Computed values

compound & symmetry & system & functional & result \\
\hline
CdZnAs$_{4}$ & F222 & - & r2SCANh & volume 23 Å³ per atom \\
Cs$_{2}$NdIO$_{6}$ & Fm-3m & (210)-oriented surface & r2SCAN+rVV10 & surface energy 1.1 J/m² \\